Calculated properties

DFT (r2SCAN) run on N at the Ir/TiN coincidence interface (Ir(111) ∥ TiN(111), N-terminated), energetically preferred site, 1.02 nm² of interface per solute atom, 16:13 surface cells matched at 13.9°, mismatch strain of 0.8% and 0.8% taken up by TiN (remark: an idealized interface, with no sites tried inside the TiN) finished: r_min(N–Ir) measured from the solute = 1.94 Å, net Bader charge of the N solute = -0.83 e, V_Vor(N solute) = 12.0 Å³